Simulation summary

crystal & space group & system & functional & lowest optical phonon at the zone centre (negative if imaginary) [cm⁻¹] \\
\hline
LiVS$_{3}$ & No. 8 & - & PBEsol & 102.1 \\
NbSn$_{3}$S$_{8}$ & No. 164 & under 0.5 GPa & rVV10 & -85.97 \\